When LiAg3 (I4/mmm) is calculated with WC (remark: doubtful: it includes the strain energy of another functional's geometry), the E_form is -0.14 eV/atom.
When the (100) Na4MgTe2Cl2 surface (I4/mmm) (film thickness 8.8 Å) is calculated with r2SCAN meta-GGA, the E_vac − E_VBM is 4.55 eV.
We ran DFT-LDA on Pb substituting for Sb in pyrargyrite Ag3SbS3 (R3c) (1 in 4) and found that its a-axis length is 10.39 Å, its c-axis length is 9.140 Å, its mean dopant-site bond length (CN = 3) is 2.701 Å and its relative change in mean atomic volume is -0.494 %.
We ran HSE06 hybrid DFT on an ultrathin sheet of SnPbSSe (remark: doubtful: it includes the strain energy of another functional's geometry) and found that its enthalpy of mixing from the two-dimensional end members Sn2SSe and Pb2SSe of the same structure type is -2.739 meV per atom.
We ran PBE+D3(BJ) on F substituting for O in alpha-SnO (P4/nmm) (1 in 16) and found that its density of states N(E) averaged over approximately EF ± 0.4 eV is 0.068 states/eV per atom.
When the (001) rock-salt zirconium carbide surface (film thickness 4.7 Å) is calculated with DFT (PBE), the density of states N(E) averaged over approximately EF ± 0.2 eV is 0.100 states/eV per atom.
We ran DFT (PBE) on a Ni_Ag center in LiAg2 (P-3m1) (site fraction 1/18) (remark: doubtful) and found that its substitution energy E_sub is 0.78 eV.
We ran DFT (PBEsol) on the (0001) Co3Ru surface (P6_3/mmc) (film thickness 4.0 Å) and found that its net magnetization is 1.35 μ_B/atom.
We ran DFT (PBEsol) on the (11-20) surface of YAlO3 (R-3c) (10.6 Å film) and found that its E_vac − E_VBM is 6.56 eV.
When an Ag_Au center (site 1 of 3) in Au5CuSn6 (C2/m) (site fraction 1/15) is calculated with PBE+D3 (remark: doubtful: it includes the strain energy of another functional's geometry), the substitution energy E_sub is 0.33 eV.
When a sheet of 2H-MoTe2 (P63/mmc) (2 layers) is calculated with DFT-LDA, the E_vac − E_VBM is 5.01 eV. When MoTe2 (P63/mmc) is measured, the ionisation energy is 4.9 eV ((0001) face, photoemission).
When α-zirconium (P6_3/mmc) is calculated with DFT (PBE), the a-axis length is 3.232 Å and the c-axis length is 5.171 Å. In the lab, it shows a = 3.231, c = 5.148 Å (α (hexagonal), 293 K).
When TeSe3O12 (P-1) is calculated with MACE-MPA-0+D3(BJ) (machine-learned potential), the aggregate shear-wave velocity VS is 3.737 km/s and the θD from the mean sound velocity is 555.3 K.
When Li2PbO3 (lithium metaplumbate) (C2/c) is calculated with DFT (PBE), the cell volume per atom is 11.1 Å³ per atom.
When vanadium on the Hf site in HfNbO4 (P-4m2) (site fraction 1/4) is calculated with PET-MAD-S 1.6 (machine-learned potential), the substitution energy E_sub is 3.87 eV.
We ran DFT (PBEsol) on the (10-10) surface plane of Ca2NH (calcium nitride hydride) (P-3m1) (film thickness 9.0 Å) and found that its conduction band minimum below the vacuum level is 1.22 eV.
We ran DFT-LDA on an ultrathin sheet of Ge2SbAlSe5 (P3m1) (1-layer) (remark: doubtful: it includes the strain energy of another functional's geometry) and found that its E_form is -0.35 eV/atom.
We ran r2SCAN+D3(BJ) on an ultrathin sheet of InTeI (P2_1/c) (2 layers thick) and found that its E_vac − E_VBM is 6.08 eV.
We ran DFT (PBE) on the (11-20) In2GaP2As surface (P3m1) (film thickness 8.2 Å) (remark: doubtful: it includes the strain energy of another functional's geometry) and found that its surface energy σ is 0.49 J/m^2.
We ran DFT (PBEsol) on NbMo2Al (Ama2) (remark: doubtful) and found that its density of states N(E) averaged over approximately EF ± 0.4 eV is 0.630 states/eV per atom.
We ran DFT (PBE) on a v_O^{0} center (next to 4 Mg) in ordered Mg0.5Zn0.5O (P3m1) (32-atom cell, μi = μi(pure element)) and found that its ΔEf is 6.08 eV.
We ran r2SCAN meta-GGA on a N_O center in KTaO3 (potassium tantalate) (Pm-3m) (8.33% N doping) and found that its a-axis length is 4.006 Å, its mean dopant-site bond length (CN = 2) is 2.031 Å and its relative change in mean atomic volume is 1.201 %.
When the (11-20) Cd3SSeTe surface (P3m1) (film thickness 8.8 Å) is calculated with PBEsol+D3(BJ) (remark: doubtful: it includes the strain energy of another functional's geometry), the surface energy σ is 0.47 J/m^2.
When a v_Cd^{0} center (site 4 of 6) in Cd6ZnS7 (P1) (28-atom cell, μi = μi(pure element)) is calculated with PET-MAD-S 1.6 (machine-learned potential), the ΔEf is 4.30 eV.